Computed values

We ran PET-OMAD-S (machine-learned potential) on δ-WN ((0001) plane strained biaxially by -2.25%) and found that its strain-induced change in total energy is 17.45 meV atom⁻¹ and its mean in-plane normal stress in the tension-positive convention is -13.08 GPa.
We ran GGA-PBE on SnSiO4 in Cmmm (shear strain of +1.8% between the [100] and [001] directions) and found that its lowest zone-center optical phonon frequency (negative if imaginary) is 142.1 cm⁻¹.